DFT results

1. C₆H₃KN₂O₄ (Cc, no. 9): r2SCAN+rVV10 K-site Vzz -3.01 ×10²¹ V/m², EFG asymmetry parameter η at the K site 0.47, magnitude of the K quadrupole coupling constant 4.39 MHz, K NQR frequency ν_NQR (highest line) 2.27 MHz
2. C22H22MnN8O6S2 (P-1): r2SCAN+rVV10 Mn-site Vzz 6.06 ×10²¹ V/m², EFG asymmetry parameter η at the Mn site 0.03, magnitude of the Mn quadrupole coupling constant 48.3 MHz, Mn NQR frequency ν_NQR (highest line) 14.5 MHz, S-site Vzz 1.02 ×10²¹ V/m², EFG asymmetry parameter η at the S site 0.73
3. Ag₃BiF₈ (P2, no. 3): r²SCAN Bi-site Vzz -22.0 ×10²¹ V/m², EFG asymmetry parameter η at the Bi site 0.14, magnitude of the Bi quadrupole coupling constant 225 MHz, Bi NQR frequency ν_NQR (highest line) 37.4 MHz
4. RaAl2Si2O8 (P-3): r²SCAN Ra-site Vzz 11.6 ×10²¹ V/m², EFG asymmetry parameter η at the Ra site 0.00, Al-site Vzz -0.80 ×10²¹ V/m², EFG asymmetry parameter η at the Al site 0.00, magnitude of the Al quadrupole coupling constant 2.84 MHz, Al NQR frequency ν_NQR (highest line) 0.853 MHz
5. Ni2PdBi4 (C2/m): r²SCAN Ni-site Vzz -1.23 ×10²¹ V/m², EFG asymmetry parameter η at the Ni site 0.44, magnitude of the Ni quadrupole coupling constant 4.84 MHz, Ni NQR frequency ν_NQR (highest line) 2.49 MHz, Pd-site Vzz -5.59 ×10²¹ V/m², EFG asymmetry parameter η at the Pd site 0.09
6. KZnMnBr5 (C2/c): r2SCAN+U+rVV10 K-site Vzz 1.75 ×10²¹ V/m², EFG asymmetry parameter η at the K site 0.10, magnitude of the K quadrupole coupling constant 2.55 MHz, K NQR frequency ν_NQR (highest line) 1.28 MHz, Zn-site Vzz -1.14 ×10²¹ V/m², EFG asymmetry parameter η at the Zn site 0.46
7. Ca₄VF₁₀ (C2/m, no. 12): r2SCAN+U V-site Vzz -2.20 ×10²¹ V/m², EFG asymmetry parameter η at the V site 0.11, magnitude of the V quadrupole coupling constant 2.76 MHz, V NQR frequency ν_NQR (highest line) 0.591 MHz
8. KSbBr2F4 (P42/m): r²SCAN F-site Vzz 15.3 ×10²¹ V/m², EFG asymmetry parameter η at the F site 0.01
9. Co2ZrSn (P63/mmc): r²SCAN Co-site Vzz -1.19 ×10²¹ V/m², EFG asymmetry parameter η at the Co site 0.27, magnitude of the Co quadrupole coupling constant 12.1 MHz, Co NQR frequency ν_NQR (highest line) 2.57 MHz, Zr-site Vzz -1.98 ×10²¹ V/m², EFG asymmetry parameter η at the Zr site 0.25
10. Sc₄CTe₂Se (P2/m, no. 10): r²SCAN C-site Vzz -0.67 ×10²¹ V/m², EFG asymmetry parameter η at the C site 0.19, Se-site Vzz 4.49 ×10²¹ V/m², EFG asymmetry parameter η at the Se site 0.86
11. CaNi₅As₃ (Cmcm, no. 63): r²SCAN Ca-site Vzz -0.20 ×10²¹ V/m², EFG asymmetry parameter η at the Ca site 0.00, magnitude of the Ca quadrupole coupling constant 0.194 MHz, Ca NQR frequency ν_NQR (highest line) 0.042 MHz
12. LaCu3Co4O12 (Im-3): r2SCAN+U O-site Vzz -13.9 ×10²¹ V/m², EFG asymmetry parameter η at the O site 0.09, magnitude of the O quadrupole coupling constant 8.63 MHz, O NQR frequency ν_NQR (highest line) 2.59 MHz